First-principles data

SiCl₂* → SiCl* + Cl* on the Si-terminated C54-TiSi₂(111) surface / harmonic transition-state theory on r2SCAN+rVV10//rev-vdW-DF2 (remark: the same calculation in rev-vdW-DF2 missed its lab check on barriers; the saddle has no imaginary mode on a rigid slab; the surface itself rearranges) / log10 of the forward rate coefficient in s⁻¹ at 200 °C 5.7 / log10 of the forward rate coefficient in s⁻¹ at 300 °C 6.8 / log10 of the forward rate coefficient in s⁻¹ at 400 °C 7.6 / log₁₀(k_−1/s⁻¹), reverse step, per site with θ = 1 for each reacting adsorbate, T = 300 °C 8.6 / log10 of the reaction probability per incident gas molecule at 300 °C 0.0
Cl at the Σ13 (431)[-111] symmetric tilt grain boundary in fcc Cu, substituting for Cu, 1.02 solute atoms per nm² / LAK + Landauer transport (remark: the same calculation in r2SCAN missed its lab check on pure metals' clean boundaries; may not be converged) / impurity-induced excess boundary resistance (resistance × area) 0.148 fΩ m² / area-specific resistance 0.295 fΩ m² / mean electron reflectivity 25.4 % / ballistic Landauer conductance per unit area 0.8621 ×10¹⁵ S/m²
single gas-phase pair of neutral V and Ir atoms, lowest electronic state found, unrestricted calculation / scalar-relativistic r2SCAN / expectation value of the S² operator with the atoms 0.3 Å apart 6.02 / expectation value of the S² operator with the atoms 0.35 Å apart 2.01 / expectation value of the S² operator with the atoms 0.4 Å apart 0.00 / expectation value of the S² operator with the atoms 0.45 Å apart 2.00 / expectation value of the S² operator with the atoms 0.5 Å apart 6.01 / expectation value of the S² operator with the atoms 0.6 Å apart 6.01
aqueous cleavage of the Ti-N bond of Ti(NH2)3-NHTi(NH2)3 (a cluster model of a nitrogen-rich nitride of Ti) by OH⁻, 3 extra explicit H2O, [etchant] = 1 M, hydrolysis pathway / PBE0-D3(BJ)/SMD//B3LYP-D4 (remark: this method missed its lab check; includes the metal's uptake of water; the metal may hold too few waters; forms with a further bridge, which can be much lower, were left out) / ΔG(separated reactants → reactant complex) at 25 °C -281.9 kJ mol⁻¹ / activation free energy ΔG‡ for breaking the Ti-N bond at 25 °C (referenced to infinitely separated reactants) -257.1 kJ mol⁻¹ / product-complex free energy at 25 °C, referenced to the free reactants -276.0 kJ mol⁻¹
low-density a-InGaZnO₄ (ρ = 4.75 g/cm³), O atom (bonded to 2 In and 1 Zn; 3.49 Å from the defect) at interstitial H (charge -1; as H on metal; nearest metals Ga at 1.7 Å, Zn at 1.8 Å, Ga at 3.1 Å, In at 3.4 Å and In at 3.5 Å) / r²SCAN (remark: not checked against measurements; a learned potential made the glass; usually not the lowest form at this charge; without the cell's charged background, about 0.2 eV higher per unit of positive charge; with the core hole its sign may differ) / initial-state O 1s core-level binding energy shift relative to the O average in the defect-free film -0.14 eV / initial-state oxygen 1s core-electron binding energy minus that of the same atom without the defect -0.17 eV
Cl occupying the oxygen site in amorphous 5:1:6 In-Ga-Zn oxide, site average, E_F at the conduction-band edge, referenced to ½Cl₂ and ½O₂ / DD-PBE0 (remark: a learned potential made the glass; not checked against measurements; some sites trap no further electrons) / formation energy of the defect in the +1 charge state 1.65 eV
amorphous Al2O3 with 7.2 OH per nm², reaction O-H* + Hf(NMe2)4 → O-Hf(NMe2)3* + HNMe2 (Hf(NMe2)4 = tetrakis(dimethylamido)hafnium) at a full inhibitor layer of butylphosphonic acid (bound by BuPO3H2 + OH* → PC4H10O3* + H2O; 5.4 per nm²), less one molecule per cell,, 1.11 nm² cell / optB88-vdW//r2SCAN+rVV10 (remark: not checked against measurements; from a constrained structure, not a true saddle; one patch of a glass that a learned potential made; the reference layer relaxed to a lower form; the slab has a lower form) / transition-state energy relative to the separated reactants 4.98 eV / activation barrier from the adsorbed state 6.21 eV
single gas-phase pair of neutral F and In atoms, lowest-lying state found, measured from the free-atom dissociation limit / scalar-relativistic CCSD(T) (remark: not checked against measurements) / interatomic potential at 0.5 Å 885.6 eV / interatomic potential at 0.6 Å 494.3 eV / interatomic potential at 0.7 Å 290.5 eV / interatomic potential at 0.8 Å 177.7 eV / interatomic potential at 0.9 Å 112.1 eV / interatomic potential at 1 Å 71.28 eV
slab model of the monoclinic ZrO₂ (1̄01) surface (P21/c, free-standing, 8 cation layers), pristine surface, (2×1) cell / r2SCAN+rVV10 (remark: not checked against measurements; the k-mesh can miss a band edge) / IP (average of both sides) 6.72 eV / mean of the top- and bottom-surface EAs 2.38 eV / calculated band-gap energy (counting any surface states) 4.35 eV
bare Mo(110), reaction Ta(NMe2)5 → Ta(NMe2)4* + NMe2* (dissociative adsorption), 1.12 nm² cell / rev-vdW-DF2//r2SCAN+rVV10 (remark: not checked against measurements) / E(product) − E(separated reactants) -2.68 eV / energy change from the separated reactants to the product, at the best site located -3.80 eV
Ge-doped GaAs (F-43m, 8.1×10²⁰ cm⁻³, 3.7% of As sites substituted), periodic dopants in the neutral charge state, lattice vectors of the r2SCAN-relaxed undoped host / r²SCAN (remark: not checked against measurements) / (E_VBM − E_F)_SOC − (E_VBM − E_F)_noSOC for the rigid-band pristine host with the same number of holes 0.097 eV
aqueous [P(OH)4]⁺, tetrahedral, singlet / ωB97M-V/SMD//B3LYP-D4 with no outer waters / E_HOMO -13.309 eV / ε_LUMO (orbital may be diffuse) 0.547 eV / ΔG_solv (implicit solvent) -306.8 kJ mol⁻¹ / μ about the COM 0.03 D
gaseous Ga(SH)3⁺, doublet, cation of: tris(sulfanyl)gallium / ωB97X-D3(BJ) / center-to-ligand d_min(Ga–S) 2.121 angstrom / longest centre–ligand distance r_max(Ga–S) 2.247 angstrom / minimum S-Ga-S angle 81 ° / widest angle at gallium between two Ga–S bonds 142 °
acac(ads) + CH₃OH(ads) → Hacac(ads) + CH₃O(ads) on Ir(211), Hacac: acetylacetone (enol), acac: acetylacetonate / optB88-vdW//rev-vdW-DF2 (remark: not checked against measurements) / reaction energy at infinite separation of the adsorbed species -0.17 eV
Ta(110) surface alloy with 25 at.% Ru in the outermost layer / r2SCAN+rVV10 (remark: the added element's arrangement is assumed) / work function Φ 4.68 eV
reaction Ni(Cp)* → Ni(cyclo[CCHCHCHCH])* + H* on Al/Ni-terminated NiAl(110) precovered with 1.8 Ni(Cp) per nm², 1.64 nm² surface supercell / harmonic transition-state theory on RPBE//rev-vdW-DF2 / log10 of the forward rate coefficient in s⁻¹ at 200 °C -6.6 / log10 of the forward rate coefficient in s⁻¹ at 300 °C -3.2 / log10 of the forward rate coefficient in s⁻¹ at 400 °C -0.8 / log₁₀(k_−1/s⁻¹), reverse step, per site with θ = 1 for each reacting adsorbate, T = 300 °C 6.3
Nb (No. 229), freestanding (111) thin film (t = 1.15 nm), number of atomic layers N = 12 / PBEsol on rescaled r2SCAN geometries (remark: functionals differ widely on its moments) / density of states at the Fermi level 1.10 states/(eV atom)
amorphous-phase Zr₂Al₂O₇, reaction Zr-O + H2O → Zr-OH + H-O of one molecule with one Zr-O bond, breaking one 2.18 Å bond, chosen for its low saddle-point energy, between an attacked Zr with 6 O ligands and a leaving O linking 3 Zr at 104° and 133° to the bond / r2SCAN on r2SCAN+rVV10 geometries (remark: barely checked against measurements; a learned potential made the glass; other bonds change too; probably about 0.2 eV too low, to judge by coupled cluster on molecules; the search is unsure in glasses with a metal; the attacked bond doesn't fully break; a higher saddle may lie on the way) / transition state energy E_TS (referenced to the free gas and pristine glass) 0.20 eV
HfZrO4 (Pc), Si on Hf's site next to interstitial H, an ordered alloy, in its lowest form at each charge / r²SCAN (remark: not checked against measurements) / min eig(P_ij), elastic dipole tensor, q = +1, E_F − E_VBM = 0 (positive for expansion) -11.9 eV / middle eigenvalue of the elastic dipole tensor, charge state +1, E_F at the valence band maximum (positive for lattice expansion) -3.9 eV / elastic dipole tensor, max. principal value (q = +1, E_F at VBM, > 0 for expansion) 9.6 eV
reaction Ir(Me-amd)(CO)2* → Ir(CO)2* + Me-amd* on Al/Ir-terminated IrAl(110), Me-amd: N,N'-dimethylacetamidinate / RPBE//rev-vdW-DF2 / activation barrier relative to the adsorbed reactant 0.18 eV / apparent activation energy relative to the gas-phase reactant -0.75 eV
monoclinic HfO₂, substitutional tungsten on the hafnium site next to a hafnium monovacancy, charge -2, atom: O with 2 Hf at 1.93 to 2.00 Å, 2.1 Å from the defect / r2SCAN ΔSCF (remark: such values missed their lab check) / O 1s XPS chemical shift vs. the equivalent site in the defect-free crystal -1.46 eV / O 1s BE shift referenced to the mean over O sites in the pristine host -1.70 eV / O 1s BE shift due to initial-state effects, relative to the same lattice site in the pristine bulk -1.32 eV / screening contribution to the O 1s binding-energy shift with respect to the corresponding site in the pristine crystal -0.14 eV
single gas-phase pair of neutral Ne and Hg atoms, lowest-lying state found, measured from the free-atom dissociation limit / scalar-relativistic Hartree-Fock (remark: not checked against measurements) / interatomic potential at 0.6 Å 683.6 eV / interatomic potential at 0.7 Å 403.4 eV / interatomic potential at 0.8 Å 248.0 eV / interatomic potential at 0.9 Å 157.4 eV / interatomic potential at 1 Å 102.4 eV / interatomic potential at 1.1 Å 67.42 eV
XeF₂ on clean AlN(101̄0), coverage 1.08 per nm², reacted: split into Xe (on Al) and 2 × F (on Al), 2 Xe-F bonds opened / RPBE-D3//r2SCAN+rVV10 (remark: not checked against measurements) / reactive adsorption energy E_ads vs. gas-phase adsorbate (more negative = stronger binding) -6.30 eV
Si-rich a-SiN:H with 13 at.% H (Si₅₂N₅₆H₁₆ model), reaction Si-N + H2 → Si-H + H-N of one molecule with one Si-N bond, bond selected as typical, Si–N distance 1.75 Å, first shell of 4 N for the attacked Si and 3 Si for the leaving N, Si–N–Si angles involving the bond 125°, 127° / r2SCAN+rVV10 (remark: the glass is a bond-switching model; other bonds change too; the highest of 2 saddles; a higher saddle may lie on the way) / ΔZPE‡ relative to the separated gas molecule and glass host 0.11 eV
A-type La₂O₃, substitutional yttrium on the lanthanum site, global-minimum configuration found for each charge state / HSE (remark: not checked against measurements) / charge-state -1 relaxation volume, Fermi level pinned to the valence band edge -3.2 Å³ / defect relaxation volume in charge state -1 at E_F = E_CBM -4.0 Å³
zinc-blende Si₀.₅Ge₀.₅, substitutional tantalum on the silicon site, ordered alloy, total magnetic moment 1 μB for q = 0 and 2 μB for q = -1 / HSE / configuration-coordinate difference ΔQ between the q = 0 and q = -1 equilibrium geometries 0.83 amu^½ Å / ΔR_max between charge states 0 and -1 0.03 angstrom
single Re adatom on a free-standing pristine 1H-WS₂ monolayer / rev-vdW-DF2 on r2SCAN+rVV10 geometries (remark: not checked against measurements; assumes that the spin changes freely; a lower state that displaces an atom of the sheet isn't counted) / E_b for penetration through the sheet, from the most stable site 2.48 eV
(0001) surface of rhenium carrying 1.0 F per nm² on the terrace, etch step *ReF2 + *F → ReF3(g) (the Re is an adatom, and takes F from the terrace), surface unit cell of 1.05 nm² / transition-state theory on rev-vdW-DF2//r2SCAN+rVV10 (remark: not checked against measurements; the products lie above the transition state) / log10(k [s⁻¹]) of the activated step at 25 °C 4.0 / log10(k [s⁻¹]) of the activated step at 250 °C 7.9 / log10(k [s⁻¹]) of the activated step at 600 °C 10.0
Al(C2H5)Br2 adsorbed on Al-terminated γ-TiAl(110) / rev-vdW-DF2 (remark: this method missed its lab check) / ΔE_ads (negative for stable adsorption) -1.87 eV / reaction energy to form it from solid aluminum and gaseous HBr, CH₄ and H₂ -2.61 eV
C at O's lattice site in an m-HfO₂(010) stack between TiN(001) electrodes, 2.2 Å from the outermost atomic plane of the electrode at interface 1, coordinated by 3 Hf and 1 Ti, 9.4×10¹³ cm⁻² / r²SCAN (remark: one site in one model; includes another atom's leaving its site; includes a wider rearrangement of the stack; not checked against measurements) / formation energy for an electron chemical potential equal to the electrode Fermi level, using graphite and gas-phase O₂ molecules as references 4.71 eV
the reaction SiHCl2* → SiCl2* + H* on Si-terminated IrSi(011) (axes b < a < c) / rev-vdW-DF2 (remark: not checked against measurements) / reaction energy at infinite separation of the adsorbed species -0.29 eV
OH-terminated amorphous SiO₂ (4.1 OH nm⁻²), surface Si atom (bonded to 4 O, and to N of the adsorbate; 1.4 Å below the adsorbate-free surface's top heavy atom) beside intact adsorbed Hf(NEtMe)4, surface coverage 0.69 nm⁻² / HSE06 ΔSCF on r2SCAN+rVV10 geometries (remark: its lab check passed, but had no case like this; one small patch, and a learned potential made the glass; the surface is metastable, as it has a lower form; at best metastable, as a reacted form is lower) / BE(Si 2p3/2) relative to E_vac of the surface prior to adsorption (single-line experimental calibration) 108.63 eV / XPS chemical shift of Si 2p3/2 from the substrate component -0.29 eV